[ωB97X-D3(BJ)] product complex in the Rh(PF₃)₂ + SiH₃Cl abstraction channel of the gas-phase RhCl(PF₃)₂ + SiH₃ reaction, S = 1/2: Rh-H Mayer bond index for the longer of the additional bonds between the reactant fragments = 0.22, net charge of the first reactant fragment from Hirshfeld population analysis = -0.12 e, fragment spin population of reactant 1 = 0.85